DFT results

According to MEAM (force field), the (010) surface of V2Ni13 (space group P-1) (11.4 Å film) has an E_surf of 2.3 J/m².